Formula, System, Functional, Remark, Result
gaseous HfCpCl3, 10 Pa diluted in 100 Pa N2, unimolecular rate theory on ωB97M(2)//PBE0-D3(BJ), the same calculation in ωB97M-V missed its lab check on main-group rates, log10 of the upper-bound overall first-order rate of one-step unimolecular decomposition in s⁻¹ at 100 °C -43.6; log10 of the upper-bound overall first-order rate of one-step unimolecular decomposition in s⁻¹ at 200 °C -30.4; log10 of the upper-bound overall first-order rate of one-step unimolecular decomposition in s⁻¹ at 300 °C -21.8; log10 of the upper-bound overall first-order rate of one-step unimolecular decomposition in s⁻¹ at 400 °C -15.7
gaseous Ru(Me-amd)2(CO)2, "10 Pa in 100 Pa of N2, Me-amd: N,N'-dimethylacetamidinate", unimolecular rate theory on ωB97M-V//PBE0-D3(BJ), this method missed its lab check on main-group rates, log10 of the upper-bound overall first-order rate of one-step unimolecular decomposition in s⁻¹ at 100 °C -4.3; log10 of the upper-bound overall first-order rate of one-step unimolecular decomposition in s⁻¹ at 200 °C 0.5; log10 of the upper-bound overall first-order rate of one-step unimolecular decomposition in s⁻¹ at 300 °C 3.6; log10 of the upper-bound overall first-order rate of one-step unimolecular decomposition in s⁻¹ at 400 °C 5.7
gaseous RhH(PF3)4, 10 Pa diluted in 100 Pa N2, unimolecular rate theory on CCSD(T)//PBE0-D3(BJ), the same calculation in ωB97M-V missed its lab check on main-group rates, "log10 of the upper-bound overall first-order rate of one-step unimolecular decomposition in s⁻¹ at 100 °C 1.6; conservative (lower-bound) decomposition temperature, total one-step unimolecular rate of 0.01 s⁻¹ 40 °C"